At the r2SCAN level, the 13 non-hydroxyl O atoms (those within 4 Å of the defect) at interstitial H (charge +1; as a hydroxyl; nearest metals Ga at 2.3 Å, Ga at 2.5 Å, In at 3.2 Å, Ga at 3.4 Å and In at 3.5 Å) in amorphous InGaZnO4 (cooled at 270 K/ps) (remark: not checked against measurements; a learned potential made the glass; includes a lasting rearrangement of the glass; without the cell's charged background, about 0.2 eV higher per unit of positive charge) shows a mean initial-state O 1s core-level shift (CLS) in binding energy vs. the same atoms without the defect of 0.06 eV.